Calculations on dissolved K in NbAl3 [I4/mmm] (rich limits set by the pure elements or spontaneous vacancies, ignoring other compounds) with DFT (r2SCAN) (remark: this method missed its lab check; this route is in doubt) yield a Nb-rich equilibrium activation enthalpy of diffusion via V_Al, with its most stable site as the zero of energy of 3.22 eV and an equilibrium activation energy for diffusion by the Al vacancy mechanism, relative to its most stable site (Al-rich limit) of 5.59 eV.

With PBEsol on r2SCAN geometries, we obtain for dissolved Hf in AuAl2 [Fm-3m] (rich limits set by the pure elements or spontaneous vacancies, ignoring other compounds) (remark: the same calculation in r2SCAN missed its lab check) an Au-rich equilibrium activation enthalpy of diffusion via V_Al, with its most stable site as the zero of energy of 2.06 eV and an equilibrium activation energy for diffusion by the Al vacancy mechanism, relative to its most stable site (Al-rich limit) of 2.74 eV.